Simulation summary

Calculations on the F-H pair (F(O)–H(i)) in hafnon (hafnium silicate) (charge 0, C1 symmetry, local vibrational mode: the 3rd highest of 4, mostly of atoms other than the defect's H and F, in a phonon gap) with DFT (r2SCAN) yield a share of the mode's kinetic energy (on a Si 1.45 Å from the defect's H) of 0.24, a share of the mode's kinetic energy (on a nearby O, the higher in share of 2 such) of 0.23, a share of the mode's kinetic energy (on a nearby O, the lower in share of 2 such) of 0.15 and a share of the mode's kinetic energy (on the defect's H) of 0.10.
Calculations on the reaction Cu(iPr-amd)* → Cu(CH3CH(CH2)NC(CH3)NCH(CH3)CH3)* + H* on Al-terminated θ-CuAl2(001) precovered with 21.9 Cu per nm² (1.83 nm² cell, iPr-amd: N,N'-diisopropylacetamidinate) with harmonic transition-state theory on RPBE//rev-vdW-DF2 (remark: the surface itself rearranges; counts from the reactant's rearranged layer; the top may be too high, as its layer is in a higher form than the reactant's; the layer is metastable; may be too fast, as any rise to the separated fragments isn't counted) yield a log10 of the reaction probability per collision from the gas (300 °C) of -0.2.
Calculations on an O atom (neighbours Ga at 1.86 Å (which has 4 O), Zn at 1.96 Å (3 O), In at 2.09 Å (5 O); 2.67 Å from the defect) at an O vacancy (charge +1; the missing O was bonded to 1 In and 2 Zn; nearest metals Zn at 1.6 Å, Zn at 1.7 Å, Zn at 2.7 Å, In at 3.0 Å and In at 3.1 Å) in amorphous indium gallium zinc oxide with an atomic ratio of In:Ga:Zn = 1:1:4 with LAK on r2SCAN geometries (remark: not checked against measurements; a learned potential made the glass; it may ionize in a larger cell; this form is never the stable one in HSE06) yield an isotropic ¹⁷O hyperfine coupling of -31.8 MHz, a principal ¹⁷O hyperfine value (smallest in size) of -23.9 MHz, a principal ¹⁷O hyperfine value (middle in size) of -24.3 MHz and a principal ¹⁷O hyperfine value (largest in size) of -47.2 MHz.
Calculations on CaCdSn intermetallic in P-62m (r2SCAN-optimized geometry) with hybrid DFT (HSE06) (remark: its Fermi surface is small, so slight doping could change this greatly) yield a mean Fermi velocity of 4.17 ×10⁵ m/s.
Calculations on the antiphase boundary on (110) in GaSb in F-43m (under 2% tensile biaxial strain in the plane, repeated every 30 Å) with DFT (r2SCAN) (remark: not checked against measurements; a shift away from the gap comes only from the repetition) yield a computed band gap narrowing of 0.053 eV, a valence band edge relative to the perfect crystal's of 0.117 eV and a conduction band edge relative to the perfect crystal's of 0.063 eV.
Calculations on the dissociation of adsorbed NO into adsorbed N and O on Mo(110) with harmonic transition-state theory on r2SCAN+rVV10//rev-vdW-DF2 (remark: the same calculation in rev-vdW-DF2 missed its lab check on barriers; no saddle was found on the path) yield a log10 of the forward rate constant in s⁻¹ (200 °C) of 13.0, a log10 of the forward rate constant in s⁻¹ (300 °C) of 13.1, a log10 of the forward rate constant in s⁻¹ (400 °C) of 13.1 and a log10 of the backward rate constant in s⁻¹ (300 °C, per site at unit coverages) of -16.3.
With DFT (PBEsol), we obtain for Si-site B at the commensurate WSi2(110)/TaN(0001) heterointerface, with tetragonal WSi2 and Ta-terminated TaN of WC type (Γ = 1/0.71 atoms/nm², 4:9 interface supercell, twisted by 0.2°, TaN lattice strained 3.1% and 2.3%) (remark: not checked against measurements; an idealized interface, with no sites tried inside the TaN) a segregation energy from a substitutional site in bulk WSi2 (negative if bound) (most stable site) of -0.89 eV.
Calculations on bis(tert-butylimido)bis(dimethylamido)molybdenum adsorbed on a full inhibitor layer of (dimethylamino)trimethylsilane (bound by SiMe3(NMe2) + H* → SiC3H9* + C2H7N; 2.8 per nm²), less one molecule per cell, on amorphous SiO2 film surface with an areal OH density of 4.1/nm² (in-plane cell area 1.45 nm²) with rev-vdW-DF2//r2SCAN+rVV10 (remark: not checked against measurements; one patch of a glass that a learned potential made; the slab has a lower form) yield a molecular adsorption energy (negative if bound) of -0.65 eV.